LAK on r²SCAN geometries run on low-density non-crystalline InGaZnO₄ (mass density 5.53 g/cm³), O atom (neighbours Ga at 1.81 Å (which has 3 O), In at 2.16 Å (5 O), In at 2.18 Å (6 O); 3.17 Å from the defect) at an O vacancy (charge +1; the missing O was bonded to 3 In and 1 Ga; nearest metals In at 1.8 Å, Ga at 2.0 Å, In at 2.5 Å, In at 2.6 Å and Zn at 3.2 Å) (remark: a learned potential made the glass; this form is never the stable one in HSE06) finished: s-orbital spin population in the atom's PAW sphere = 0.004 electrons, l = 1 projected spin population in the atom's PAW augmentation sphere = 0.060 electrons
r²SCAN+rVV10 run on SiO₂ (amorphous, ordinary density, from bond switching), reaction Si-O + H2O → Si-OH + H-O of one molecule with one Si-O bond, one typical bond, r = 1.61 Å, θ(Si–O–Si) = 166°, nearest neighbors of attacked Si: 4 O, of leaving O: 2 Si (remark: this method missed its lab check on reaction energies; the glass is a bond-switching model; other bonds change too; the attacked bond doesn't fully break) finished: reaction energy relative to the gas-phase molecule and the pristine glass (negative = exothermic) = 0.36 eV